Task: estimate the DD-RSH-CAM result for interstitial Pt ($\mathrm{Pt_{i}}$) in ordered Ga$_{0.875}$Al$_{0.125}$As (#216) (ordered phase of the alloy) (remark: this charge state isn't settled).
Answer: shortest Pt–As separation, defect charge +2 2.44 angstrom and shortest Pt–As separation, defect charge +1 2.47 angstrom